Simulation summary

Crystal & Symmetry & Method & Crystal density [g/cm^3] & Decomposition energy (negative if stable) [meV/atom] & observed \\
\hline
GeSe & Cmc2$_{1}$, orthorhombic & r2SCAN+D4 & 5.20 & 25 & GeSe (orthorhombic, Pnma): density 5.6 g/cm³ (298 K) \\